crystal, symmetry, case, functional, remark, E_form [eV]
sodium calcium pyrophosphate, "P-1, No. 2", "V_Na^{0} (4-fold site), 48-atom supercell, referenced to the pure elements", DFT-HSE06, doubtful: it includes the strain energy of another functional's geometry, 5.47
Al7P4As3, "Cm, No. 8", "As_Al^{0} (site 2 of 7), 42-atom supercell, referenced to the pure elements", DFT-HSE06, -, 3.04
Cd5ZnS2Te4, "Pm, No. 6", "Zn_i^{0}, 24-atom supercell, referenced to the pure elements", PET-OMAD-S (machine-learned potential), -, 1.66
Ba2Au3Sn4Bi, P-4m2, "neutral Ba interstitial, 30-atom cell, from the pure elements", DFT-r2SCAN, doubtful, 0.82